DFT results

Formula	Space group	Functional	Remark	Energy of mixing from Ru2Te3 and V2Te3 in the R-3 structure [meV/atom]
VRu3Te6	R-3, No. 148	r2SCAN meta-GGA	doubtful: the cell and its end members may not have kept one structure	-18.66